Computed values

[r2SCANh] Na2AgAl3O6 in C2/m, C2/m order with 56% unlike pairs (remark: doubtful: it includes the strain energy of another functional's geometry): energy relative to the C2/m ordering with 67% unlike pairs = -3.465 meV/atom
[MACE-MPA-0 (machine-learned potential)] ordered Cd0.5Hg0.5S0.5Te0.5 in P3m1, +1.2% uniaxial strain along [0001]: strain-induced change in total energy = 0.694 meV/atom, σ (uniaxial, tension positive) = 0.584 GPa